crystal, space group, method, result
Sn2CoFe, "P2/m, no. 10", PBE, volume 17.5 Å³ per atom
Pb6OTe5, "C2/m, no. 12", r2SCAN, electron effective mass 0.18 electron masses
InSc2Y3Sb6, "P3m1, no. 156", PET-OMAD-S (machine-learned potential), lowest optical phonon at the zone centre (negative if imaginary) 38.18 cm⁻¹
NbMo2ReS8, P-6m2, LDA, density of states within about 0.4 eV of the Fermi level 0.397 states/eV per atom; largest spin moment on one atom 0.000 μB